With r2SCAN+SOC, we obtain for a (112̄0)-oriented surface of Cu1 Ga1 Y4 Zn2 (space group R3̄m, no. 166) (12.4 Å slab) (remark: doubtful: it includes the strain energy of another functional's geometry) a surface energy γ of 1.13 J/m².

With SevenNet-l3i5 (machine-learned potential), we obtain for Cu1 Ga3 Hf3 (space group C2/m, no. 12) a Hill-averaged shear modulus GH of 35.01 GPa, a polycrystalline Young's modulus (Hill) of 95.99 GPa and a Poisson's ratio νH in the Hill approximation of 0.371.

Calculations on a (110)-oriented surface of Al2 Au1 Sc3 (space group P4/mmm, no. 123) (12.0 Å slab) with r2SCAN+SOC yield a surface energy γ of 1.36 J/m².

Calculations on the (010) surface of TaNbNi2Al4 (space group Cm) (3.8 Å film) with r2SCAN yield a density of states within about 0.2 eV of the Fermi energy of 0.716 states/eV per atom.